DFT results

According to HSE06 hybrid DFT, the (111) facet of L12 VRh3 (6.5 Å slab) has a theoretical energy band gap of 0.0 eV.
At the HSE06 hybrid DFT level, V6MoMn in P4/mmm, no. 123 shows a DOS near EF (about ±0.4 eV) of 0.961 states/eV per atom.
According to HSE12, the (100) facet of strontium lanthanum gallate in I4mm, no. 107 (7.7 Å slab) (remark: doubtful: it includes the strain energy of another functional's geometry) has a surface energy per unit area of 1.1 J/m2.
According to r2SCAN meta-GGA, a neutral Se-on-S antisite (site 2 of 2) in Hf4S2Se5Te in P3m1 (48-atom cell, from the pure elements) (remark: doubtful: it includes the strain energy of another functional's geometry) has a defect formation energy of 0.4 eV.
At the optB88-vdW level, Mo substituting for Nb in Ta4NbCN4 in P3m1 (1 in 4) (remark: doubtful: it includes the strain energy of another functional's geometry) shows a substitution energy of 0.4 eV.
According to HSE06 hybrid DFT, ordered In0.25Ga0.75 in I4/mmm, no. 139 has a DOS near EF (about ±0.2 eV) of 0.331 states/eV per atom and a mean carrier speed at the Fermi energy of 17.01 10⁵ m/s.
According to PBEsol+DMFT, the (10-10) facet of Rh2Ga2Ge in P-3m1, no. 164 (3.6 Å slab) has a largest screened d-shell local moment in the paramagnetic phase of 0.045 Bohr magnetons, an instantaneous d-shell moment (maximum over sites) of 1.167 Bohr magnetons and an effective mass enhancement of 1.072.
According to HISS, RhAl3 in P63/mmc, no. 194 has a DOS near EF (about ±0.2 eV) of 0.138 states/eV per atom.
At the HSE06 hybrid DFT level, CsUHfTe5 in Pmma shows a DOS near EF (about ±0.4 eV) of 0.197 states/eV per atom, a spin polarization near the Fermi level of 11.39 % and a maximum site-projected spin moment of 2.005 Bohr magnetons.
At the HSE06 hybrid DFT level, In5AlP4Sb2 in P1, no. 1 shows a theoretical largest eigenvalue gap in the neighborhood of the Fermi level of 0.492 eV and a theoretical gap between the highest occupied and lowest unoccupied levels of 0.492 eV.
According to HSE12, NaCl-type plutonium monoantimonide has a theoretical energy band gap of 0.0 eV.
At the HSE06 hybrid DFT level, the (110) surface of CsRbTe3 in Cmc21 (6.8 Å film) shows a theoretical energy band gap of 1.9 eV.
According to HSE06 hybrid DFT, TiV3C2P2 in P3m1, no. 156 has a DOS near EF (about ±0.4 eV) of 0.286 states/eV per atom.
According to mBEEF, a neutral Au vacancy (site 3 of 5) in Ca4Au5Si3 in Cm (36-atom cell, from the pure elements) (remark: doubtful: it includes the strain energy of another functional's geometry) has a defect formation energy of 1.7 eV.
According to MACE-MPA-0 (machine-learned potential), V(Li) (q = 0) in LiPtIn2 in Fm-3m, no. 225 (pure-element reservoirs, 32-atom supercell) has a defect formation energy of 0.3 eV.
According to r2SCAN meta-GGA, Sr4IrS6 in R-3c has an E_f of -1.8 eV per atom.
According to HISS, an ultrathin sheet of Hf3SnS8 in P2/m, no. 10 (2 ML) has a valence band maximum below the vacuum level of 7.6 eV.
According to DFT (PBEsol), Sb(P) in Ti4CP2N in P-3m1, no. 164 (1/8 substitution) has a substitution energy of 2.2 eV.
At the rMS-RPBEl level, In(Ge) (site 1 of 3) in Ca2Ir3NiGe4 in C222, no. 21 (1/12 substitution) (remark: doubtful: it includes the strain energy of another functional's geometry) shows a substitution energy of 0.9 eV.
According to PET-OMat-S (machine-learned potential), Pd4Cu3Ga2 in P-3m1, no. 164 (remark: without LO-TO splitting) has an ω_max(Γ) of 209 cm^-1.
According to vdW-DF, the (10-10) facet of ScCuGe in P-62m, no. 189 (16.7 Å slab) has a DOS near EF (about ±0.2 eV) of 0.244 states/eV per atom.
At the DFT (PBEsol) level, the (100) facet of ordered Ca3Ga0.5Al0.5 in I4/mmm, no. 139 (7.9 Å slab) shows a theoretical energy band gap of 0.0 eV.
According to MS-PBEl, a neutral Ag-on-In antisite in Au4Ag5InSn2 in P3m1 (48-atom cell, from the pure elements) (remark: doubtful: it includes the strain energy of another functional's geometry) has a defect formation energy of -0.2 eV.
At the MACE-MPA-0 (machine-learned potential) level, In4BiSb3S8 in R-3m, no. 166 shows a polycrystalline shear modulus in the Voigt-Reuss-Hill approximation of 14.73 GPa, a VRH-averaged elastic modulus E of 40.83 GPa, a single-crystal elastic constant C11 of 81.89 GPa, a single-crystal elastic constant C12 of 45.64 GPa, a single-crystal elastic constant C13 of 30.48 GPa and a single-crystal elastic constant C33 of 181.1 GPa.
At the HSE06 hybrid DFT level, the (11-20) surface of In3AlO6 in P-6m2 (3.4 Å film) shows a surface energy per unit area of 0.8 J/m2.
According to DFT (PBEsol), the (001) surface of CaIrIn4 in Pmma (22.3 Å film) has a surface energy per unit area of 0.9 J/m2.
According to DFT (PBEsol), the (101) facet of CuGa2Te4 in I-42m, no. 121 (10.3 Å slab) has a work function Φ of 5.1 eV.
According to DFT (PBEsol), Fr2RbSb in P63/mmc, no. 194 has a B0 of 10 GPa.
According to r2SCAN meta-GGA, the (100) surface of TiRh5 in Cmmm (7.6 Å film) has a mean nearest-neighbour distance of 2.587 angstrom, a slab thickness d between the centres of the outermost atoms of 5.639 angstrom and a minimum interatomic distance of 2.534 angstrom.
At the r²SCAN+D3(BJ) level, InGa4As5 in Cm (remark: doubtful: it includes the strain energy of another functional's geometry) shows an E_f of -0.4 eV per atom.
According to HISS, the (100) facet of Fe3Al2 in Fdd2, no. 43 (4.3 Å slab) (remark: doubtful: it includes the strain energy of another functional's geometry) has a surface energy per unit area of 1.5 J/m2.
According to r2SCAN meta-GGA, B(i) (q = 0) in Ba2Cu4SnSb3 in P-4m2, no. 115 (periodic cell with 30 atoms) has a maximum displacement of a host atom from its unrelaxed position of 0.401 angstrom.